{"compound": "interstitial H in a stack of monoclinic HfO2(010) between Pt(111) electrodes", "system": "3.8 Å inside the electrode from interface 1, 9.4×10¹³ per cm²", "method": "r2SCAN", "remark": "one site in one model; only metastable here", "length of the H atom's shortest bond, to Pt [Å]": 1.76, "Bader charge of the H atom [e]": -0.04}